orthorhombic BeHfTe in Cmcm by r²SCAN+rVV10 -> net moment 0.00 μB/atom
orthorhombic Mg2SnGeN4 in Pmn21 by hybrid DFT (HSE06) -> theoretical band gap 2.72 eV
triclinic Ca12Fe8Zr7TiSi4O48 in P-1 by r²SCAN+U -> volume 12.5 Å³/atom
cubic CoZr6Cl15 in Im-3m by r²SCAN+rVV10 -> energy of formation -2.05 eV/atom
SrCu2GeS4 in P3221, (01-12) surface by DFT (r2SCAN) -> ionization energy 5.26 eV
rhombohedral Ce2FeRu3(10-11) in R-3m by r²SCAN+rVV10 -> work function 3.18 eV
alpha-NiS, copper interstitial by DFT (r2SCAN) -> volume that one added Cu atom takes up 9.6 Å³, change of the cell's net moment with one Cu atom added 0.38 μB
cubic ordered Hf0.25Zr0.75N(100) in Pm-3m, slab: large by RPBE -> adsorption energy of H by RPBE -0.25 eV
rhombohedral TiW7S16(0001) in R3m by r²SCAN+rVV10 -> surface energy 0.21 J/m2
hexagonal SrIn2(10-12) in P63/mmc by r²SCAN+rVV10 -> work function 3.20 eV
Y4GeN3 in P63/mmc by DFT (r2SCAN) -> energy of formation -1.64 eV/atom
AgMo6Se8 Chevrel phase by DFT (r2SCAN) -> energy of formation -0.56 eV/atom
Ba3GeO5 in I4/mcm by r²SCANh -> theoretical least direct gap 4.50 eV, density 6.05 g/cm³, energy above competing phases -9 meV/atom; vs observed: Ba3GeO5 (tetragonal): density 5.79 g/cm³
hexagonal CaLa3AlS7 in P63 by hybrid DFT (HSE06) -> theoretical least direct gap 3.66 eV, theoretical band gap with spin-orbit coupling 3.38 eV, density 4.09 g/cm³, energy above competing phases 60 meV/atom
mullite-type Bi2Ga4O9 by r²SCAN+rVV10 -> net moment 0.00 μB/atom
monoclinic Hg2Sb3Cl(110) in C2/c by HSE06, as a correction to r²SCAN+rVV10 -> ionisation energy by HSE06 5.31 eV, electron affinity by HSE06 4.24 eV